r2SCAN+SOC run on intermetallic HfRhPdSn (F-43m), (1 1 0) surface plane, 9.2 Å slab finished: calculated bandgap = 0.00 eV
HSE06+D3 run on Mg2SeI2 (P-3m1), sheet, 2 layers finished: calculated bandgap = 3.46 eV
hybrid DFT (HSE06) run on rubidium vanadium bromide (RbVBr3), (10-10) surface slab, roughly 13 angstroms thick finished: calculated bandgap = 3.09 eV
DFT (r2SCAN) run on Ag2 Mg1 S3 Si1 Te1 (Cm) finished: calculated bandgap = 1.38 eV
r2SCAN+SOC run on lanthanum gold germanide (LaAuGe) (P-6m2), (11-20) surface plane, 4.4 Å slab finished: calculated bandgap = 0.00 eV
DFT (r2SCAN) run on Zr2TiAl (Fm-3m), (110) surface, 7.2 Å film finished: calculated bandgap = 0.00 eV
HISS run on roterbärite (CuPdBiSe3), (0 1 0) surface plane, 7.9 Å slab finished: calculated bandgap = 0.88 eV
hybrid DFT (HSE06) run on intermetallic HfAgCuIn (F-43m), (1 1 0) surface plane, 11.5 Å slab finished: calculated bandgap = 0.00 eV